First-principles data

At the PET-OMAD-S (machine-learned potential) level, a Li_Ga center in rhombohedral GaIr2Ca3 (space group R-3c) (1 in 4) shows a ΔE_sub of 1.74 eV.
At the HSE06 level, the hexagonal Nb2CSi(11-20) surface (space group P63/mmc) (4.8 Å film) shows an average DOS within approximately ±0.2 eV of the Fermi level of 0.287 states/eV per atom.
According to r2SCAN, the tetragonal Ga4NiTi5(1 1 0) surface (space group P4/mmm) (3.9 Å film) has a surface energy of 1.52 J/m2.
At the r2SCAN+rVV10 level, monoclinic NbO2 (space group P21/c) shows a calculated energy gap of 0.40 eV. When NbO2 (I41/a) is measured, the band gap is 0.88 eV.
At the HSE06 level, the orthorhombic ZnCuPd3(0 0 1) surface (space group Cmcm) (6.1 Å film) shows an average DOS within approximately ±0.2 eV of the Fermi level of 0.219 states/eV per atom.
At the r2SCAN level, the hexagonal CoIr(11-20) surface (space group P-6m2) (7.9 Å film) shows a surface energy of 2.76 J/m2.
At the PBEsol level, the monoclinic Ga3PAs2(1 0 0) surface (space group C2) (11.8 Å film) shows an ionisation energy of 5.02 eV.
At the HISS level, BeZnTe2 (space group Cm) shows a calculated energy gap of 3.00 eV.
At the r2SCAN level, trigonal AuYSi (space group P31m) shows an a-axis length of 6.994 Å and a c lattice constant of 4.164 Å.
At the MS0 level, a neutral P vacancy in CsZn4P2As (space group P4/mmm) (32-atom cell) shows a maximum spin magnetic moment on a single atom of 0.058 Bohr magnetons.
According to optPBE-vdW, a Cd_Au center in tetragonal Ga6AuCa (space group P4/mmm) (1 in 4) has an average DOS within approximately ±0.4 eV of the Fermi level of 0.295 states/eV per atom.
According to EAM (force field), tetragonal PdPtCo2 (space group P4/mmm) has a modulus of rigidity (Hill average) of 65.26 GPa, an isotropic Young's modulus in the Voigt–Reuss–Hill (VRH) scheme of 177.3 GPa, a second-order elastic constant C11 of 315.1 GPa, a second-order elastic constant C12 of 135.1 GPa, a second-order elastic constant C13 of 185.1 GPa and a second-order elastic constant C33 of 238.0 GPa.